Computed values

According to r2SCAN meta-GGA, Pb substituting for As in AuBi2As (R3m) (1 in 7) has an electronic density of states near the Fermi level (within about 0.4 eV) of 0.431 states/eV per atom.
According to HISS, a (10$\bar{1}$1) slab of Nb$_{6}$Ni$_{7}$ mu phase (t$_{film}$ = 4.1 Å) (remark: doubtful: it includes the strain energy of another functional's geometry) has a surface energy σ of 2.7 J/m2.
At the HSE06 hybrid DFT level, a (110) slab of Mn$_{2}$Fe$_{3}$Co$_{2}$ (C2/m, #12) (t$_{film}$ = 7.6 Å) shows a magnetic moment of 3.0 Bohr magnetons per atom.
At the r2SCAN meta-GGA level, Mo substituting for Al in PdAl (P213) (1 in 16) shows an electronic density of states near the Fermi level (within about 0.4 eV) of 0.292 states/eV per atom.
At the PET-MAD-S 1.6 (machine-learned potential) level, Sc$_{2}$HfZr$_{3}$Zn$_{6}$ (I4mm, #107) shows a shear sound speed (polycrystalline) of 1.962 km s⁻¹ and a Debye temperature from elastic constants of 249.9 K.
At the HSE06+D3 level, a 2D sheet of In$_{2}$S$_{2}$Se (R$\bar{3}$m, #166) (2 monolayers) (remark: doubtful: the cells may differ in a second way, such as a distortion that only some of them made, so their differences needn't come from the stated change) shows a cleaving energy of 0.1 J/m2.
At the DFT (PBEsol) level, Hf6MnAs2 (P-62m) shows a volume per atom of 18 Å³/atom.
At the r2SCAN meta-GGA level, a (100) slab of LaCu$_{2}$P$_{2}$ (P4/nmm, #129) (t$_{film}$ = 4.2 Å) shows a computed bandgap of 0.0 eV.
At the DFT (PBEsol) level, CaCo$_{4}$Sn$_{6}$ (I$\bar{4}$2m, #121) (remark: without LO-TO splitting) shows a highest-frequency Γ mode without LO–TO splitting of 277 cm⁻¹.
According to DFT (PBEsol), ScS (P6$_{3}$/mmc, #194) has an electronic density of states near the Fermi level (within about 0.2 eV) of 0.600 states/eV per atom and an average v$_{F}$ of 4.029 10⁵ m/s.
According to DFT (PBEsol), a substitutional Ag impurity at the Ni site (Ag$_{Ni}$) (site 5 of 5) in Co$_{2}$Pd$_{7}$Ni$_{5}$ (P3m1, #156) (dopant: Ag, 20%) has an electronic density of states near the Fermi level (within about 0.4 eV) of 1.363 states/eV per atom, a spin polarization P close to the Fermi level of -58.10 %, a total spin moment per cell of 8.519 μB and a maximum spin magnetic moment on a single atom of 2.026 μB.
According to r2SCAN meta-GGA, the (11-20) surface of LiYPo2 (R-3m) (13.1 Å film) has an IP of 4.8 eV.
According to vdW-DF2, Ag$_{3}$Pt$_{2}$Cu$_{3}$ (C2/m, #12) (remark: doubtful: it includes the strain energy of another functional's geometry) has a mixing energy relative to Pt$_{5}$Cu$_{3}$ and Ag$_{5}$Cu$_{3}$ in the R$\bar{3}$m structure of 7.065 meV atom⁻¹.
At the r2SCAN meta-GGA level, SnPbGe$_{4}$Si$_{10}$ (Amm2, #38) shows a directional harmonic mean hole mass ⟨1/m$_{h}$*⟩⁻¹ of 0.153 m_0, a median optical transition energy of 3.717 eV and a mixing energy relative to SnGe$_{2}$Si$_{5}$ and PbGe$_{2}$Si$_{5}$ in the I$\bar{4}$2m structure of 0.396 meV atom⁻¹.
At the DFT (PBEsol) level, a (100)-oriented film of ScPd$_{7}$Ge$_{2}$ (about 8 Å thick, orientation given in the ordered crystal's axes, with copper in place of the outermost palladium) shows a computed bandgap of 0.0 eV.
According to r2SCAN meta-GGA, a neutral Pd vacancy (V$_{Pd}$) (9-fold site) in MgZrPd (P31m, #157) (27-atom simulation cell, with respect to the elemental phases) has a ΔE$_{f}$ of 2.9 eV.